DFT results

[HSE] Zr₄GaGeC₂ (space group P-6m2, #187), neutral vacancy on the Ge sublattice, 32-atom cell, from the pure elements (remark: doubtful: it includes the strain energy of another functional's geometry): formation energy E_f = 2.49 eV
[PET-OMat-S (machine-learned potential)] MgZr2Al (space group I4/mmm), neutral Mg vacancy, 32-atom cell, from the pure elements: formation energy E_f = 1.63 eV
[HSE] Sc₄Ga₂CN (space group P-3m1, #164), neutral Ga-on-Sc antisite (next to 3 N), 32-atom cell, from the pure elements (remark: doubtful: it includes the strain energy of another functional's geometry): formation energy E_f = 2.60 eV
[TM] Ti8AlC4 (space group C2/m), neutral H interstitial, 26-atom cell, from the pure elements (remark: doubtful: it includes the strain energy of another functional's geometry): formation energy E_f = -0.61 eV